DFT results

A Si dangling bond (backed by two O and one Si) (charge +1; at the interface; nearest its centre are Si at 0.0 Å, O at 1.6 Å and O at 1.6 Å) in a stack of Si(001)–SiO₂ interface model 2 was studied in PBEsol on HSE06 geometries (remark: atoms' shifts narrowly missed their lab check; one small model of the interface; the defect has rebonded away from its first site), where its change in Si 2p binding energy on introducing the defect (initial-state model, single atom, higher in value of 2 kinds of site 4.0 Å from the defect centre) equals 0.31 eV, its change in initial-state O 1s binding energy caused by the defect at one atom 4.0 Å from its centre equals 0.23 eV, its defect-induced O 1s core-level binding energy shift (initial-state approximation, single atom at 4.1 Å from the defect centre, lower-valued of 2 groups there) equals 0.18 eV, its change in O 1s binding energy on introducing the defect (initial-state model, single atom, higher in value of 2 kinds of site 4.1 Å from the defect centre) equals 0.34 eV and its change in initial-state Si 2p binding energy caused by the defect at one atom 4.1 Å from its centre equals 0.24 eV.